Calculated properties

According to transition-state theory on optB88-vdW//r2SCAN+rVV10, GaCl3 adsorbed on a full inhibitor layer of aniline (bound by aniline + OH* → C6H6N* + H2O; 4.5 per nm²), less one molecule per cell, on amorphous Al2O3 surface with an OH density of 7.2 nm⁻² (in-plane cell area 1.11 nm²) (remark: not checked against measurements; it binds more strongly between the inhibitors; one patch of a glass that a learned potential made; rates may be too high at low temperature; the slab has a lower form; with estimated vibrations) has an Arrhenius activation energy of molecular desorption at 250 °C of 1.27 eV, a log10 of the molecular desorption rate constant in s⁻¹ at 150 °C of 3.3, a log10 of the molecular desorption rate constant in s⁻¹ at 250 °C of 6.3 and a log10 of the molecular desorption rate constant in s⁻¹ at 350 °C of 8.2.
At the transition-state theory on r2SCAN+rVV10 level, Co(CO)3(NO) adsorbed on a full inhibitor layer of (dimethylamino)trimethylsilane (bound by SiMe3(NMe2) → SiC5H14N* + ½ H2; 1.9 per nm²), less one molecule per cell, on Ru (0001), bare (in-plane cell area 1.57 nm²) (remark: not checked against measurements; with estimated vibrations) shows an Arrhenius activation energy of molecular desorption at 250 °C of 3.87 eV, a log10 of the prefactor of molecular desorption in s⁻¹ at 250 °C of 19.6, a log10 of the molecular desorption rate constant in s⁻¹ at 150 °C of -26.5, a log10 of the molecular desorption rate constant in s⁻¹ at 250 °C of -17.6 and a log10 of the molecular desorption rate constant in s⁻¹ at 350 °C of -11.7.
At the transition-state theory on r2SCAN+rVV10 level, bis(ethylcyclopentadienyl)ruthenium adsorbed on a full inhibitor layer of butylphosphonic acid (bound by BuPO3H2 + OH* → PC4H10O3* + H2O; 3.4 per nm²), less one molecule per cell, on native oxide of molybdenum, modeled as amorphous MoO3 with 4.1 OH per nm² (in-plane cell area 1.46 nm²) (remark: not checked against measurements; may be too low, as electrons probably enter the slab's coarsely sampled conduction band; one patch of a glass that a learned potential made; the reference layer relaxed to a lower form; with estimated vibrations) shows an Arrhenius activation energy of molecular desorption at 250 °C of 0.96 eV, a log10 of the prefactor of molecular desorption in s⁻¹ at 250 °C of 18.2, a log10 of the molecular desorption rate constant in s⁻¹ at 150 °C of 6.8, a log10 of the molecular desorption rate constant in s⁻¹ at 250 °C of 9.0 and a log10 of the molecular desorption rate constant in s⁻¹ at 350 °C of 10.5.
According to transition-state theory on r2SCAN+rVV10, dicarbonyl(cyclopentadienyl)cobalt adsorbed on Mo (110), bare (in-plane cell area 1.12 nm²) (remark: a structure isn't fully relaxed; the adsorbed molecule has a nearly broken bond) has an Arrhenius activation energy of molecular desorption at 250 °C of 4.95 eV, a log10 of the prefactor of molecular desorption in s⁻¹ at 250 °C of 20.0, a log10 of the molecular desorption rate constant in s⁻¹ at 150 °C of -39.1, a log10 of the molecular desorption rate constant in s⁻¹ at 250 °C of -27.7, a log10 of the molecular desorption rate constant in s⁻¹ at 350 °C of -20.1 and a log10 of the molecular desorption rate constant in s⁻¹ at 450 °C of -14.6.
At the transition-state theory on rev-vdW-DF2//r2SCAN+rVV10 level, Mo(CO)6 adsorbed on a full inhibitor layer of 1,3-dimethylimidazol-2-ylidene (bound by IMe → C5H7N2* + ½ H2; 3.4 per nm²) on bare TiN(100) (1.78 nm² cell) (remark: not checked against measurements; its electronic state is in doubt; the adsorbed precursor is ionized, so this holds only at about one per cell; with estimated vibrations) shows an Arrhenius activation energy of molecular desorption at 250 °C of 0.61 eV, a log10 of the molecular desorption rate constant in s⁻¹ at 150 °C of 9.2, a log10 of the molecular desorption rate constant in s⁻¹ at 250 °C of 10.6 and a log10 of the molecular desorption rate constant in s⁻¹ at 350 °C of 11.5.
According to transition-state theory on r2SCAN+rVV10, H2 adsorbed on hydroxylated monoclinic ZrO2(-111), with 4.5 bridging OH per nm², carrying the product of O-H* + Ru(PhEt)(Et-chd) → O-Ru(PhEt)(Et-chd·H)* (in-plane cell area 1.33 nm²) (remark: not checked against measurements) has an Arrhenius activation energy of molecular desorption at 250 °C of 0.16 eV, a log10 of the prefactor of molecular desorption in s⁻¹ at 250 °C of 13.9, a log10 of the molecular desorption rate constant in s⁻¹ at 150 °C of 12.0, a log10 of the molecular desorption rate constant in s⁻¹ at 250 °C of 12.3, a log10 of the molecular desorption rate constant in s⁻¹ at 350 °C of 12.6 and a log10 of the molecular desorption rate constant in s⁻¹ at 450 °C of 12.7.
At the transition-state theory on optB88-vdW//r2SCAN+rVV10 level, W(CO)6 adsorbed on a full inhibitor layer of (dimethylamino)trimethylsilane (bound by SiMe3(NMe2) → SiC5H14N* + ½ H2; 2.0 per nm²) on W (110), bare (in-plane cell area 1.48 nm²) (remark: not checked against measurements; with estimated vibrations) shows an Arrhenius activation energy of molecular desorption at 250 °C of 0.51 eV, a log10 of the molecular desorption rate constant in s⁻¹ at 150 °C of 10.5, a log10 of the molecular desorption rate constant in s⁻¹ at 250 °C of 11.6 and a log10 of the molecular desorption rate constant in s⁻¹ at 350 °C of 12.4.
According to transition-state theory on HSE06-D3(BJ)//r2SCAN+rVV10, bis(ethylbenzene)molybdenum adsorbed on HfO2 (amorphous, bare surface) (in-plane cell area 1.19 nm²) (remark: not checked against measurements; crowded by its periodic images; one patch of a glass that a learned potential made) has an Arrhenius activation energy of molecular desorption at 250 °C of 1.77 eV, a log10 of the molecular desorption rate constant in s⁻¹ at 150 °C of -2.3, a log10 of the molecular desorption rate constant in s⁻¹ at 250 °C of 1.7, a log10 of the molecular desorption rate constant in s⁻¹ at 350 °C of 4.5 and a log10 of the molecular desorption rate constant in s⁻¹ at 450 °C of 6.4.
According to transition-state theory on r2SCAN+rVV10, H2O adsorbed on a full inhibitor layer of acetic acid (bound by AcOH + OH* → C2H3O2* + H2O; 3.8 per nm²) on disordered RuO2 layer on Ru(0001), with 3.8 OH per nm² (a model of ruthenium's native oxide) (1.57 nm² cell) (remark: this method missed its lab check on layers' densities and losses; one patch of a glass that a learned potential made) has an Arrhenius activation energy of molecular desorption at 250 °C of 1.25 eV, a log10 of the prefactor of molecular desorption in s⁻¹ at 250 °C of 17.3, a log10 of the molecular desorption rate constant in s⁻¹ at 150 °C of 2.4, a log10 of the molecular desorption rate constant in s⁻¹ at 250 °C of 5.2, a log10 of the molecular desorption rate constant in s⁻¹ at 350 °C of 7.1 and a log10 of the molecular desorption rate constant in s⁻¹ at 450 °C of 8.5.
According to transition-state theory on optB88-vdW//r2SCAN+rVV10, MoCl5 adsorbed on a full inhibitor layer of (dimethylamino)trimethylsilane (bound by SiMe3(NMe2) → SiC4H12N* + CH3*; 1.1 per nm²) on W-terminated WC(0001), bare (in-plane cell area 0.88 nm²) (remark: not checked against measurements; with estimated vibrations) has an Arrhenius activation energy of molecular desorption at 400 °C of 3.44 eV, a log10 of the molecular desorption rate constant in s⁻¹ at 250 °C of -14.1, a log10 of the molecular desorption rate constant in s⁻¹ at 400 °C of -6.7 and a log10 of the molecular desorption rate constant in s⁻¹ at 550 °C of -2.0.
At the transition-state theory on r2SCAN+rVV10 level, MoCl5 adsorbed on a full inhibitor layer of aniline (bound by aniline + OH* → C6H6N* + H2O; 4.9 per nm²) on hydroxylated wurtzite ZnO(0001), with 5.6 bridging OH per nm² (1.44 nm² cell) (remark: not checked against measurements; the adsorbed precursor is ionized, so this holds only at about one per cell; the polar slab has an unscreened field; with estimated vibrations) shows an Arrhenius activation energy of molecular desorption at 400 °C of 0.84 eV, a log10 of the prefactor of molecular desorption in s⁻¹ at 400 °C of 16.5, a log10 of the molecular desorption rate constant in s⁻¹ at 250 °C of 8.4, a log10 of the molecular desorption rate constant in s⁻¹ at 400 °C of 10.3 and a log10 of the molecular desorption rate constant in s⁻¹ at 550 °C of 11.4.
According to transition-state theory on HSE06-D3(BJ)//r2SCAN+rVV10, MoCl5 adsorbed on a full inhibitor layer of butanethiol (bound by BuSH + NH2* → C4H9S* + NH3; 3.4 per nm²), less one molecule per cell, on NH2/H-terminated Si(100)-(2×1) (one of each per dimer, all NH2 on the same side of the dimer row) (in-plane cell area 1.18 nm²) (remark: not checked against measurements; with estimated vibrations) has an Arrhenius activation energy of molecular desorption at 400 °C of 1.14 eV, a log10 of the molecular desorption rate constant in s⁻¹ at 250 °C of 6.7, a log10 of the molecular desorption rate constant in s⁻¹ at 400 °C of 9.1 and a log10 of the molecular desorption rate constant in s⁻¹ at 550 °C of 10.7.
According to transition-state theory on r2SCAN+rVV10, Mo(CO)6 adsorbed on Si0.5Ge0.5(100), with OH on each dimer's Si and H on its Ge, on alternate sides of the row (1.22 nm² cell) (remark: not checked against measurements; one random arrangement of the alloy) has an Arrhenius activation energy of molecular desorption at 250 °C of 0.51 eV, a log10 of the prefactor of molecular desorption in s⁻¹ at 250 °C of 17.0, a log10 of the molecular desorption rate constant in s⁻¹ at 150 °C of 10.9, a log10 of the molecular desorption rate constant in s⁻¹ at 250 °C of 12.1 and a log10 of the molecular desorption rate constant in s⁻¹ at 350 °C of 12.8.
At the transition-state theory on optB88-vdW//r2SCAN+rVV10 level, bis(ethylcyclopentadienyl)ruthenium adsorbed on a-Si3N4 (F: 4.3 nm⁻², NH: 4.3 nm⁻²) (in-plane cell area 1.16 nm²) (remark: not checked against measurements; crowded by its periodic images; one patch of a glass that a learned potential made; the slab has a lower form) shows an Arrhenius activation energy of molecular desorption at 250 °C of 0.97 eV, a log10 of the molecular desorption rate constant in s⁻¹ at 150 °C of 5.8, a log10 of the molecular desorption rate constant in s⁻¹ at 250 °C of 8.0, a log10 of the molecular desorption rate constant in s⁻¹ at 350 °C of 9.5 and a log10 of the molecular desorption rate constant in s⁻¹ at 450 °C of 10.6.
According to transition-state theory on r2SCAN+rVV10, MoCl5 adsorbed on a full inhibitor layer of (dimethylamino)dimethyl(3,3,3-trifluoropropyl)silane (bound by SiMe2(C2H4CF3)(NMe2) + H* → SiC5H10F3* + C2H7N; 2.1 per nm²) on amorphous SiO2 surface with an OH density of 4.1 nm⁻² (in-plane cell area 1.45 nm²) (remark: not checked against measurements; one patch of a glass that a learned potential made; the slab has a lower form; with estimated vibrations) has an Arrhenius activation energy of molecular desorption at 400 °C of 0.48 eV, a log10 of the prefactor of molecular desorption in s⁻¹ at 400 °C of 16.5, a log10 of the molecular desorption rate constant in s⁻¹ at 250 °C of 11.9 and a log10 of the molecular desorption rate constant in s⁻¹ at 400 °C of 12.9.
At the transition-state theory on optB88-vdW//r2SCAN+rVV10 level, tricarbonyl(trimethylenemethane)ruthenium adsorbed on a full inhibitor layer of 1-hexene (bound by BuCHCH2 → C6H11* + ½ H2; 2.7 per nm²), less one molecule per cell, on Cu (111), bare (in-plane cell area 1.48 nm²) (remark: not checked against measurements; the inhibitors move aside, over an unknown barrier; with estimated vibrations) shows an Arrhenius activation energy of molecular desorption at 250 °C of 0.55 eV, a log10 of the molecular desorption rate constant in s⁻¹ at 150 °C of 11.5 and a log10 of the molecular desorption rate constant in s⁻¹ at 250 °C of 12.8.